Relaxed structures from a DFT study of atomic F adsorbed on Si-terminated tetragonal WSi2(112) precovered with 9.6 F per nm²

They can include metastable forms and reference structures, such as a clean host or a free molecule. Learned potentials proposed many of the starting structures, and made any amorphous part.

A slab (F13Si60W24), relaxed in rev-vdW-DF2 with the first 48 atoms held:
97
Lattice="12.8777 0 0 -3.2607 9.6582 0 0 0 22.5" pbc="T T F"
Si 3.079 3.092 6
Si 9.518 3.092 6
Si -0.154 6.311 6
Si 6.285 6.311 6
Si 3.051 9.531 6
Si 9.49 9.531 6
Si 5.51 2.3 6.67
Si 11.949 2.3 6.67
Si 2.276 5.519 6.67
Si 8.715 5.519 6.67
Si -0.957 8.739 6.67
Si 5.482 8.739 6.67
W 1.479 1.485 7.322
W 7.918 1.485 7.322
W 4.685 4.705 7.322
W 11.124 4.705 7.322
W 1.451 7.924 7.322
W 7.89 7.924 7.322
Si 3.887 0.671 7.973
Si 10.326 0.671 7.973
Si 0.654 3.89 7.973
Si 7.093 3.89 7.973
Si 3.86 7.109 7.973
Si 10.299 7.109 7.973
Si 3.085 3.098 8.643
Si 9.524 3.098 8.643
Si -0.148 6.317 8.643
Si 6.29 6.317 8.643
Si 3.057 9.537 8.643
Si 9.496 9.537 8.643
W 5.493 2.283 9.294
W 11.932 2.283 9.294
W 2.26 5.503 9.294
W 8.699 5.503 9.294
W -0.973 8.722 9.294
W 5.465 8.722 9.294
Si 1.462 1.468 9.946
Si 7.901 1.468 9.946
Si 4.668 4.688 9.946
Si 11.107 4.688 9.946
Si 1.435 7.907 9.946
Si 7.874 7.907 9.946
Si 3.893 0.676 10.616
Si 10.332 0.676 10.616
Si 0.66 3.896 10.616
Si 7.099 3.896 10.616
Si 3.866 7.115 10.616
Si 10.304 7.115 10.616
W 3.06 3.076 11.219
W 3.046 9.52 11.222
W 9.491 9.516 11.217
W 9.49 3.086 11.255
W -0.147 6.324 11.305
W 6.292 6.32 11.311
Si 2.257 5.509 11.903
Si -0.953 8.737 11.901
Si 5.498 8.728 11.909
Si 5.492 2.268 11.968
Si 11.943 2.295 11.987
Si 8.695 5.501 12.02
Si 1.47 7.93 12.636
Si 7.935 7.94 12.598
Si 7.862 1.473 12.748
Si 4.616 4.626 12.692
Si 11.096 4.683 12.686
Si 1.413 1.461 12.781
W 3.892 7.134 13.139
W 3.911 0.692 13.18
W 10.361 0.686 13.185
W 0.695 3.939 13.165
W 7.067 3.929 13.194
W 10.383 7.167 13.154
Si 3.052 3.047 13.778
Si 9.594 3.037 13.796
Si 2.971 9.464 13.79
Si 9.432 9.488 13.771
Si -0.305 6.131 13.998
Si 6.047 6.149 13.997
Si 2.629 5.378 14.51
Si -1.076 9.046 14.516
Si 5.311 9.088 14.511
Si 8.553 4.824 14.953
F -0.387 2.832 15.144
F 6.032 2.835 15.102
F 9.489 6.21 15.076
F 6.865 6.859 15.261
Si 4.847 1.641 15.362
Si 11.343 1.607 15.383
F 0.329 6.785 15.379
F 2.646 5.254 16.111
F -1.235 9.055 16.115
F 5.205 9.056 16.114
F 12.175 0.61 16.346
F 5.648 0.676 16.376
F 3.877 2.413 16.392
F 10.377 2.302 16.468
F 8.325 4.53 16.497

A slab (F13Si60W24), relaxed in rev-vdW-DF2 with the first 48 atoms held:
97
Lattice="12.8777 0 0 -3.2607 9.6582 0 0 0 22.5" pbc="T T F"
Si 3.079 3.092 6
Si 9.518 3.092 6
Si -0.154 6.311 6
Si 6.285 6.311 6
Si 3.051 9.531 6
Si 9.49 9.531 6
Si 5.51 2.3 6.67
Si 11.949 2.3 6.67
Si 2.276 5.519 6.67
Si 8.715 5.519 6.67
Si -0.957 8.739 6.67
Si 5.482 8.739 6.67
W 1.479 1.485 7.322
W 7.918 1.485 7.322
W 4.685 4.705 7.322
W 11.124 4.705 7.322
W 1.451 7.924 7.322
W 7.89 7.924 7.322
Si 3.887 0.671 7.973
Si 10.326 0.671 7.973
Si 0.654 3.89 7.973
Si 7.093 3.89 7.973
Si 3.86 7.109 7.973
Si 10.299 7.109 7.973
Si 3.085 3.098 8.643
Si 9.524 3.098 8.643
Si -0.148 6.317 8.643
Si 6.29 6.317 8.643
Si 3.057 9.537 8.643
Si 9.496 9.537 8.643
W 5.493 2.283 9.294
W 11.932 2.283 9.294
W 2.26 5.503 9.294
W 8.699 5.503 9.294
W -0.973 8.722 9.294
W 5.465 8.722 9.294
Si 1.462 1.468 9.946
Si 7.901 1.468 9.946
Si 4.668 4.688 9.946
Si 11.107 4.688 9.946
Si 1.435 7.907 9.946
Si 7.874 7.907 9.946
Si 3.893 0.676 10.616
Si 10.332 0.676 10.616
Si 0.66 3.896 10.616
Si 7.099 3.896 10.616
Si 3.866 7.115 10.616
Si 10.304 7.115 10.616
W 3.064 3.079 11.23
W 9.494 3.082 11.222
W 3.044 9.528 11.225
W 9.485 9.509 11.236
W -0.138 6.318 11.308
W 6.291 6.318 11.311
Si 2.257 5.511 11.908
Si 8.681 5.509 11.902
Si 5.5 8.728 11.906
Si 5.499 2.286 11.985
Si 11.943 2.289 11.98
Si -0.964 8.738 12.013
Si 1.482 7.949 12.594
Si 1.461 1.483 12.697
Si 7.848 1.469 12.741
Si 4.635 4.628 12.7
Si 11.059 4.616 12.73
Si 7.919 7.948 12.654
W 3.902 7.125 13.14
W 10.318 7.096 13.141
W 3.954 0.739 13.221
W 10.336 0.708 13.181
W 0.67 3.951 13.164
W 7.116 3.951 13.172
Si 3.016 3.047 13.793
Si 9.48 3.047 13.776
Si 2.984 9.44 13.795
Si 9.441 9.606 13.782
Si -0.321 6.123 13.96
Si 6.082 6.143 14.016
Si 2.634 5.364 14.507
Si 9.027 5.379 14.508
Si 5.338 9.055 14.512
Si -1.765 8.39 15.028
F -0.383 2.831 15.129
F 6.218 2.986 15.113
F -0.432 9.416 15.085
Si 5.032 1.811 15.34
F 6.799 6.847 15.333
F 0.319 6.891 15.294
Si 11.272 1.678 15.375
F 2.591 5.287 16.113
F 9.04 5.262 16.11
F 5.213 9.047 16.114
F 10.284 2.512 16.349
F 5.792 0.819 16.359
F 4.05 2.57 16.368
F 11.978 0.719 16.46
F -2.035 8.236 16.582

A slab (F13Si60W24), relaxed in rev-vdW-DF2 with the first 48 atoms held:
97
Lattice="12.8777 0 0 -3.2607 9.6582 0 0 0 22.5" pbc="T T F"
Si 3.079 3.092 6
Si 9.518 3.092 6
Si -0.154 6.311 6
Si 6.285 6.311 6
Si 3.051 9.531 6
Si 9.49 9.531 6
Si 5.51 2.3 6.67
Si 11.949 2.3 6.67
Si 2.276 5.519 6.67
Si 8.715 5.519 6.67
Si -0.957 8.739 6.67
Si 5.482 8.739 6.67
W 1.479 1.485 7.322
W 7.918 1.485 7.322
W 4.685 4.705 7.322
W 11.124 4.705 7.322
W 1.451 7.924 7.322
W 7.89 7.924 7.322
Si 3.887 0.671 7.973
Si 10.326 0.671 7.973
Si 0.654 3.89 7.973
Si 7.093 3.89 7.973
Si 3.86 7.109 7.973
Si 10.299 7.109 7.973
Si 3.085 3.098 8.643
Si 9.524 3.098 8.643
Si -0.148 6.317 8.643
Si 6.29 6.317 8.643
Si 3.057 9.537 8.643
Si 9.496 9.537 8.643
W 5.493 2.283 9.294
W 11.932 2.283 9.294
W 2.26 5.503 9.294
W 8.699 5.503 9.294
W -0.973 8.722 9.294
W 5.465 8.722 9.294
Si 1.462 1.468 9.946
Si 7.901 1.468 9.946
Si 4.668 4.688 9.946
Si 11.107 4.688 9.946
Si 1.435 7.907 9.946
Si 7.874 7.907 9.946
Si 3.893 0.676 10.616
Si 10.332 0.676 10.616
Si 0.66 3.896 10.616
Si 7.099 3.896 10.616
Si 3.866 7.115 10.616
Si 10.304 7.115 10.616
W 3.061 3.088 11.233
W 9.49 3.09 11.25
W 6.276 6.306 11.227
W 3.05 9.521 11.224
W 9.498 9.515 11.223
W -0.155 6.313 11.273
Si 2.273 5.511 11.886
Si -0.949 8.747 11.883
Si 5.521 8.687 11.931
Si 5.488 2.283 11.969
Si 11.943 2.295 11.969
Si 8.648 5.518 12.031
Si 7.926 7.945 12.596
Si 7.881 1.491 12.73
Si 4.682 4.699 12.656
Si 11.104 4.704 12.714
Si 1.44 1.462 12.799
Si 1.436 7.886 12.794
W 10.361 7.168 13.149
W 3.916 0.688 13.184
W 10.37 0.694 13.188
W 0.687 3.918 13.161
W 7.063 3.93 13.218
W 3.897 7.131 13.165
Si 3.057 3.098 13.784
Si 9.595 3.064 13.791
Si 3.008 9.502 13.771
Si 9.463 9.479 13.781
Si -0.192 6.247 13.856
Si 2.404 5.545 14.503
Si -0.938 8.893 14.504
Si 5.349 9.05 14.517
Si 5.74 5.949 14.566
Si 8.512 4.862 14.968
F 9.5 6.226 15.044
F 6.076 2.77 15.103
F -0.346 2.9 15.068
F 6.938 6.971 15.147
Si 11.391 1.65 15.346
Si 4.844 1.635 15.37
F 5.249 5.319 15.97
F 2.236 5.484 16.101
F -1.051 8.771 16.106
F 5.235 9.036 16.121
F 12.284 0.704 16.313
F 5.591 0.641 16.398
F 3.886 2.443 16.384
F 10.46 2.362 16.451
F 8.381 4.582 16.525

A slab (F13Si60W24), relaxed in rev-vdW-DF2 with the first 48 atoms held:
97
Lattice="12.8777 0 0 -3.2607 9.6582 0 0 0 22.5" pbc="T T F"
Si 3.079 3.092 6
Si 9.518 3.092 6
Si -0.154 6.311 6
Si 6.285 6.311 6
Si 3.051 9.531 6
Si 9.49 9.531 6
Si 5.51 2.3 6.67
Si 11.949 2.3 6.67
Si 2.276 5.519 6.67
Si 8.715 5.519 6.67
Si -0.957 8.739 6.67
Si 5.482 8.739 6.67
W 1.479 1.485 7.322
W 7.918 1.485 7.322
W 4.685 4.705 7.322
W 11.124 4.705 7.322
W 1.451 7.924 7.322
W 7.89 7.924 7.322
Si 3.887 0.671 7.973
Si 10.326 0.671 7.973
Si 0.654 3.89 7.973
Si 7.093 3.89 7.973
Si 3.86 7.109 7.973
Si 10.299 7.109 7.973
Si 3.085 3.098 8.643
Si 9.524 3.098 8.643
Si -0.148 6.317 8.643
Si 6.29 6.317 8.643
Si 3.057 9.537 8.643
Si 9.496 9.537 8.643
W 5.493 2.283 9.294
W 11.932 2.283 9.294
W 2.26 5.503 9.294
W 8.699 5.503 9.294
W -0.973 8.722 9.294
W 5.465 8.722 9.294
Si 1.462 1.468 9.946
Si 7.901 1.468 9.946
Si 4.668 4.688 9.946
Si 11.107 4.688 9.946
Si 1.435 7.907 9.946
Si 7.874 7.907 9.946
Si 3.893 0.676 10.616
Si 10.332 0.676 10.616
Si 0.66 3.896 10.616
Si 7.099 3.896 10.616
Si 3.866 7.115 10.616
Si 10.304 7.115 10.616
W 3.06 3.076 11.219
W 3.046 9.52 11.222
W 9.491 9.516 11.216
W 9.49 3.086 11.256
W -0.148 6.324 11.305
W 6.291 6.32 11.311
Si 2.256 5.509 11.903
Si -0.953 8.737 11.901
Si 5.499 8.729 11.909
Si 5.492 2.268 11.969
Si 11.944 2.294 11.989
Si 8.695 5.502 12.021
Si 1.471 7.931 12.634
Si 7.934 7.94 12.598
Si 4.617 4.628 12.688
Si 11.097 4.684 12.684
Si 1.411 1.46 12.785
Si 7.86 1.473 12.751
W 3.892 7.134 13.139
W 3.911 0.692 13.18
W 10.359 0.685 13.185
W 0.696 3.94 13.164
W 7.066 3.93 13.193
W 10.382 7.168 13.154
Si 3.053 3.047 13.776
Si 9.597 3.036 13.797
Si 2.969 9.463 13.792
Si 9.43 9.489 13.771
Si -0.306 6.13 14
Si 6.046 6.148 13.997
Si 2.633 5.373 14.508
Si -1.077 9.045 14.515
Si 5.314 9.084 14.509
Si 8.556 4.822 14.952
F 6.027 2.839 15.102
F 9.488 6.209 15.078
F -0.399 2.821 15.157
F 6.868 6.862 15.256
Si 4.841 1.646 15.364
Si 11.332 1.598 15.391
F 0.332 6.788 15.375
F 2.647 5.26 16.111
F -1.237 9.052 16.114
F 5.204 9.052 16.112
F 12.16 0.596 16.354
F 5.635 0.685 16.387
F 3.868 2.427 16.386
F 10.358 2.288 16.474
F 8.323 4.529 16.495

A slab (F13Si60W24), relaxed in rev-vdW-DF2 with the first 48 atoms held:
97
Lattice="12.8777 0 0 -3.2607 9.6582 0 0 0 22.5" pbc="T T F"
Si 3.079 3.092 6
Si 9.518 3.092 6
Si -0.154 6.311 6
Si 6.285 6.311 6
Si 3.051 9.531 6
Si 9.49 9.531 6
Si 5.51 2.3 6.67
Si 11.949 2.3 6.67
Si 2.276 5.519 6.67
Si 8.715 5.519 6.67
Si -0.957 8.739 6.67
Si 5.482 8.739 6.67
W 1.479 1.485 7.322
W 7.918 1.485 7.322
W 4.685 4.705 7.322
W 11.124 4.705 7.322
W 1.451 7.924 7.322
W 7.89 7.924 7.322
Si 3.887 0.671 7.973
Si 10.326 0.671 7.973
Si 0.654 3.89 7.973
Si 7.093 3.89 7.973
Si 3.86 7.109 7.973
Si 10.299 7.109 7.973
Si 3.085 3.098 8.643
Si 9.524 3.098 8.643
Si -0.148 6.317 8.643
Si 6.29 6.317 8.643
Si 3.057 9.537 8.643
Si 9.496 9.537 8.643
W 5.493 2.283 9.294
W 11.932 2.283 9.294
W 2.26 5.503 9.294
W 8.699 5.503 9.294
W -0.973 8.722 9.294
W 5.465 8.722 9.294
Si 1.462 1.468 9.946
Si 7.901 1.468 9.946
Si 4.668 4.688 9.946
Si 11.107 4.688 9.946
Si 1.435 7.907 9.946
Si 7.874 7.907 9.946
Si 3.893 0.676 10.616
Si 10.332 0.676 10.616
Si 0.66 3.896 10.616
Si 7.099 3.896 10.616
Si 3.866 7.115 10.616
Si 10.304 7.115 10.616
W 9.494 3.083 11.246
W 3.047 9.515 11.221
W 9.494 9.508 11.223
W 3.052 3.087 11.25
W -0.167 6.308 11.259
W 6.291 6.326 11.304
Si -0.944 8.746 11.88
Si 5.486 8.735 11.903
Si 5.495 2.279 11.963
Si 11.938 2.271 11.969
Si 2.257 5.511 11.977
Si 8.702 5.495 11.995
Si 7.928 7.941 12.607
Si 4.635 4.681 12.676
Si 11.113 4.712 12.695
Si 1.438 1.464 12.784
Si 7.872 1.474 12.762
Si 1.426 7.87 12.787
W 10.355 7.166 13.142
W 3.914 0.686 13.185
W 10.366 0.676 13.187
W 0.649 3.913 13.162
W 7.091 3.926 13.178
W 3.922 7.173 13.154
Si 3.131 3.05 13.796
Si 9.618 3.038 13.781
Si 3.007 9.526 13.757
Si 9.477 9.479 13.781
Si -0.185 6.293 13.851
Si 6.1 6.152 13.955
Si -0.902 8.85 14.505
Si 5.343 9.07 14.512
Si 8.568 4.814 14.941
Si 2.076 4.87 14.934
F -0.411 2.841 15.104
F 6.006 2.82 15.143
F 3.029 6.238 15.105
F 9.501 6.212 15.05
F 6.838 6.798 15.301
Si 4.862 1.594 15.387
Si 11.346 1.585 15.371
F -1.02 8.732 16.108
F 5.201 9.034 16.114
F 12.233 0.628 16.333
F 5.685 0.605 16.366
F 3.889 2.298 16.464
F 10.393 2.27 16.473
F 8.361 4.535 16.491
F 1.779 4.602 16.475

A slab (F12Si60W24), relaxed in rev-vdW-DF2 with the first 48 atoms held:
96
Lattice="12.8777 0 0 -3.2607 9.6582 0 0 0 22.5" pbc="T T F"
Si 3.079 3.092 6
Si 9.518 3.092 6
Si -0.154 6.311 6
Si 6.285 6.311 6
Si 3.051 9.531 6
Si 9.49 9.531 6
Si 5.51 2.3 6.67
Si 11.949 2.3 6.67
Si 2.276 5.519 6.67
Si 8.715 5.519 6.67
Si -0.957 8.739 6.67
Si 5.482 8.739 6.67
W 1.479 1.485 7.322
W 7.918 1.485 7.322
W 4.685 4.705 7.322
W 11.124 4.705 7.322
W 1.451 7.924 7.322
W 7.89 7.924 7.322
Si 3.887 0.671 7.973
Si 10.326 0.671 7.973
Si 0.654 3.89 7.973
Si 7.093 3.89 7.973
Si 3.86 7.109 7.973
Si 10.299 7.109 7.973
Si 3.085 3.098 8.643
Si 9.524 3.098 8.643
Si -0.148 6.317 8.643
Si 6.29 6.317 8.643
Si 3.057 9.537 8.643
Si 9.496 9.537 8.643
W 5.493 2.283 9.294
W 11.932 2.283 9.294
W 2.26 5.503 9.294
W 8.699 5.503 9.294
W -0.973 8.722 9.294
W 5.465 8.722 9.294
Si 1.462 1.468 9.946
Si 7.901 1.468 9.946
Si 4.668 4.688 9.946
Si 11.107 4.688 9.946
Si 1.435 7.907 9.946
Si 7.874 7.907 9.946
Si 3.893 0.676 10.616
Si 10.332 0.676 10.616
Si 0.66 3.896 10.616
Si 7.099 3.896 10.616
Si 3.866 7.115 10.616
Si 10.304 7.115 10.616
W 3.056 3.085 11.232
W 9.495 3.089 11.249
W 3.045 9.521 11.224
W 9.498 9.513 11.224
W -0.16 6.312 11.271
W 6.296 6.325 11.311
Si 2.264 5.515 11.882
Si -0.95 8.746 11.883
Si 5.497 8.732 11.907
Si 5.488 2.274 11.965
Si 11.945 2.289 11.972
Si 8.696 5.5 12.007
Si 7.93 7.944 12.608
Si 7.874 1.48 12.74
Si 4.621 4.644 12.687
Si 11.114 4.706 12.703
Si 1.434 1.46 12.791
Si 1.422 7.885 12.796
W 3.877 7.136 13.14
W 10.363 7.165 13.149
W 3.912 0.69 13.188
W 10.37 0.688 13.189
W 0.686 3.919 13.163
W 7.071 3.932 13.19
Si 9.607 3.043 13.788
Si 3.031 3.079 13.797
Si 3.002 9.505 13.776
Si 9.471 9.479 13.785
Si -0.192 6.243 13.86
Si 6.039 6.155 13.989
Si 2.445 5.526 14.5
Si -0.931 8.88 14.505
Si 5.318 9.091 14.517
Si 8.558 4.825 14.943
F -0.352 2.888 15.077
F 6.04 2.851 15.1
F 9.497 6.22 15.053
F 6.844 6.835 15.279
Si 11.392 1.634 15.352
Si 4.846 1.667 15.359
F 2.328 5.443 16.105
F -1.041 8.757 16.108
F 5.211 9.059 16.121
F 12.283 0.687 16.321
F 5.626 0.703 16.392
F 3.883 2.461 16.386
F 10.456 2.341 16.457
F 8.352 4.546 16.494
